DFT results

With rev-vdW-DF2//r2SCAN+rVV10, we obtain for B2H6 adsorbed on a bare anatase TiO2(101) slab (molecular adsorption, coverage 0.86 nm⁻²) (remark: not checked against measurements) an adsorption energy E_ads (negative = exothermic) of -0.37 eV.